First-principles data

Compound & Case & Method & Remark & Charge-state transition level (+2/+1) referenced to the VBM [eV] & Charge-state transition level (+2/+1) under the CBM [eV] & Charge-state transition level (+1/0) referenced to the VBM [eV] & Charge-state transition level (+1/0) under the CBM [eV] & Charge-state transition level (0/-2) referenced to the VBM [eV] & Charge-state transition level (0/-2) under the CBM [eV] \\
\hline
defect chalcopyrite Al2CdTe4 & tellurium-on-cadmium antisite & DD-RSH-CAM & further charges may be stable & 0.30 & 2.59 & 0.75 & 2.15 & 1.77 & 1.12 \\